DFT results

SrZn2GaGe (I4mm) by HSE06 hybrid DFT → DOS within ~0.2 eV of E_F 0.197 states/eV per atom, modulus of rigidity (Hill average) 45.55 GPa, Hill Young's modulus E_H 108.1 GPa, elastic modulus C11 112.8 GPa, elastic modulus C12 27.58 GPa, elastic modulus C13 30.15 GPa
Nb5In3 (Cmmm) by vdW-DF3-opt1 → DOS within ~0.2 eV of E_F 0.640 states/eV per atom